Calculated properties

RbInSe2 in I4/mcm, tetragonal, carriers: electrons; PBEsol, with HSE06's band energies; electron mobility along the highest-mobility axis (full matrix elements) 210 cm²/(V s); μ_e ⊥ c (tetragonal, trigonal or hexagonal) 130 cm²/(V s); μ_e along c 210 cm²/(V s); μ(m*_DOS/m_0)^(3/2) for electrons 20 cm²/(V s); electron transport lifetime τ_tr 23 fs; magnitude of the thermoelectric power α for electron doping of 10¹⁸ cm⁻³ within that model 300 μV K⁻¹
K2AuSb in Cmcm, carriers: electrons; PBEsol, with HSE06's band energies; electron mobility along the highest-mobility axis (full matrix elements) 170 cm²/(V s); μ(m*_DOS/m_0)^(3/2) for electrons 26 cm²/(V s); electron transport lifetime τ_tr 19 fs; magnitude of the thermoelectric power α for electron doping of 10¹⁸ cm⁻³ within that model 390 μV K⁻¹; acoustic phonon contribution to electron resistivity (to the nearest 5%) 0.0 %; m*_DOS (electrons, HSE06 bands) 0.42 m_0
Pb2TeI2 in R-3m, rhombohedral, carriers: electrons; PBEsol, with HSE06's band energies; electron mobility along the highest-mobility axis (full matrix elements) 270 cm²/(V s); electron mobility perpendicular to the c axis 270 cm²/(V s); μ_e ∥ c in a uniaxial crystal 100 cm²/(V s); μ(m*_DOS/m_0)^(3/2) for electrons 32 cm²/(V s); electron transport lifetime τ_tr 23 fs; magnitude of the thermoelectric power α for electron doping of 10¹⁸ cm⁻³ within that model 320 μV K⁻¹
GaSe in P-3m1, carriers: electrons; PBEsol, with HSE06's band energies; electron mobility along the highest-mobility axis (full matrix elements) 950 cm²/(V s); electron mobility perpendicular to the c axis 920 cm²/(V s); μ_e ∥ c in a uniaxial crystal 950 cm²/(V s); μ(m*_DOS/m_0)^(3/2) for electrons 53 cm²/(V s); electron transport lifetime τ_tr 82 fs; magnitude of the thermoelectric power α for electron doping of 10¹⁸ cm⁻³ within that model 220 μV K⁻¹
NaNbS2 in P63/mmc, hexagonal, carriers: electrons; PBEsol, with HSE06's band energies; electron mobility along the highest-mobility axis (full matrix elements) 160 cm²/(V s); μ_e ⊥ c (tetragonal, trigonal or hexagonal) 120 cm²/(V s); μ_e ∥ c in a uniaxial crystal 160 cm²/(V s); n-type weighted mobility 370 cm²/(V s); electron transport lifetime τ_tr 45 fs; magnitude of the thermoelectric power α for electron doping of 10¹⁸ cm⁻³ within that model 530 μV K⁻¹
TlSmSe2 in R-3m, rhombohedral, carriers: both; PBEsol, with HSE06's band energies; electron mobility along the highest-mobility axis (full matrix elements) 25 cm²/(V s); μ_e ⊥ c (tetragonal, trigonal or hexagonal) 25 cm²/(V s); μ_e ∥ c in a uniaxial crystal 15 cm²/(V s); μ(m*_DOS/m_0)^(3/2) for electrons 85 cm²/(V s); electron transport lifetime τ_tr 11 fs; magnitude of the thermoelectric power α for electron doping of 10¹⁸ cm⁻³ within that model 590 μV K⁻¹
Mg3(BO3)2 in Pnnm, carriers: electrons; PBEsol, with HSE06's band energies; electron mobility along the highest-mobility axis (full matrix elements) 150 cm²/(V s); μ(m*_DOS/m_0)^(3/2) for electrons 38 cm²/(V s); electron transport lifetime τ_tr 32 fs; magnitude of the thermoelectric power α for electron doping of 10¹⁸ cm⁻³ within that model 340 μV K⁻¹; acoustic phonon contribution to electron resistivity (to the nearest 5%) 5 %; m*_DOS (electrons, HSE06 bands) 0.45 m_0
Mg6SbPN2 in P4/mmm, tetragonal, carriers: electrons; PBEsol, with HSE06's band energies; electron mobility along the highest-mobility axis (full matrix elements) 280 cm²/(V s); μ_e ⊥ c (tetragonal, trigonal or hexagonal) 280 cm²/(V s); μ_e ∥ c in a uniaxial crystal 270 cm²/(V s); μ(m*_DOS/m_0)^(3/2) for electrons 88 cm²/(V s); electron transport lifetime τ_tr 44 fs; magnitude of the thermoelectric power α for electron doping of 10¹⁸ cm⁻³ within that model 410 μV K⁻¹